{"formula": "triclinic Ba2LaGaS5", "sg": "P-1", "xc": "r2SCAN+rVV10", "gap slope with pressure [meV/GPa]": -72.1, "calculated gap slope with log volume [eV]": 2.83, "calculated least direct gap slope with log volume [eV]": 3.11, "hydrostatic bulk modulus [GPa]": 39.3}
{"formula": "orthorhombic MgZrZn10", "sg": "Pmmm", "xc": "r²SCAN", "remark": "metallic, and in good metals electrons carry most of the heat", "bulk over shear modulus": 1.73, "longitudinal sound speed [km/s]": 4.96, "transverse sound speed [km/s]": 2.83, "mean sound speed [km/s]": 3.15, "Debye temperature [K]": 375, "minimum lattice thermal conductivity [W/(m K)]": 0.95}
{"formula": "monoclinic Tl3CeBr2Cl6", "sg": "P2/m", "xc": "r2SCAN+rVV10", "hole mass (along b) [m_e]": 1.6, "hole mass (along a) [m_e]": 2.3}
{"formula": "Ba2Sc2Bi2P", "sg": "I4/mmm", "xc": "r2SCAN+rVV10", "plasma frequency [eV]": 2.03, "rms Fermi velocity [×10⁵ m/s]": 2.32, "resistivity times mean free path [×10⁻¹⁶ Ω m²]": 33.5, "lowest plasma frequency [eV]": 1.29, "highest plasma frequency [eV]": 2.31, "resistivity times mean free path along best axis [×10⁻¹⁶ Ω m²]": 27.6}